[r2SCAN+rVV10] α-cristobalite SiO2(101) with a single-silanol density of 4.9 nm⁻², gain peak (mostly the antisymmetric C-H stretch of CH3 bonded to In) in the infrared difference spectrum (after less before, reacting groups only, field normal to the surface, 20 cm-1 line width) of the step Hf-O-H* + InMe3 → Hf-O-InMe2* + CH4 (earlier: HfCl4 binds at O-H and loses Cl as HCl, then H2O replaces the grafted group's Cl with OH, releasing HCl (three times)), supercell cross-section 1.6 nm² (remark: such values missed their lab check in r2SCAN+rVV10; the product may have lower forms): wave number (harmonic) = 3130 cm-1
[rev-vdW-DF2] hydroxyl-terminated monoclinic HfO2(-111) with 2.3 terminal and 2.3 bridged OH per nm², band of the rock of CH3 bonded to C (mixed with the rock of CH2 bonded to two C; twist of CH2 bonded to two C; one mode per cell) at the reacting site after the step O-H* + Ru(EtCp)(dmpd) → O-Ru(EtCp)* + Hdmpd (dmpd = 2,4-dimethylpentadienyl), supercell cross-section 1.3 nm² (remark: such values missed their lab check in r2SCAN+rVV10; the product may have lower forms): wave number (harmonic) = 1070 cm-1
[r2SCAN] wurtzite GaN in P63mc, In on Ga's site next to interstitial F, charge -1, Cs symmetry, local vibrational mode: the 3rd highest of 7 found about its light atoms, mostly of atoms other than the defect's F (remark: further local modes may be missing): wave number within the harmonic approximation = 794 cm-1, harmonic wavenumber after ¹⁴N → ¹⁵N isotope substitution at an N site 2.32 Å from the defect F atom = 773 cm-1
[PBEsol] OH-terminated α-Al2O3(0001) with 15.3 bridging OH nm⁻², band of the C-C stretch of CH3 bonded to C (mixed with the rock of CH3 bonded to C; one mode per cell) at the reacting site after the step O-H* + Ru(EtCp)2 → O-Ru(EtCp)* + EtCpH, supercell cross-section 1.4 nm² (remark: such values missed their lab check in r2SCAN+rVV10; the product may have lower forms): wave number (harmonic) = 957 cm-1
[r2SCAN+rVV10] clean Mo(110), band of the Si-C stretch of CH3 bonded to Si (one mode per cell) at the reacting site after the step SiMe3(NMe2) → SiMe3* + NMe2*, supercell cross-section 1.1 nm² (remark: such values missed their lab check in r2SCAN+rVV10; the product may have lower forms): wave number (harmonic) = 658 cm-1
[rev-vdW-DF2] β-phase Si3N4 (0001) surface with areal densities of 6.0 OH/nm² and 6.0 NH/nm², band of the antisymmetric Si-N stretch of NH bonded to two Si (mixed with the Si-O stretch of OH bonded to Si; bend of OH bonded to Si; 11 modes per cell), supercell cross-section 1.5 nm² (remark: such values missed their lab check in r2SCAN+rVV10): intensity-weighted centroid of the harmonic frequencies = 926 cm-1
[HSE06 at r2SCAN's lattice] silicon (Si), Al(Si)-N(Si) associate, charge -1, Cs symmetry, local vibrational mode: the highest of 2: harmonic wavenumber for a supercell of 64 lattice sites with single-k-point sampling = 740 cm-1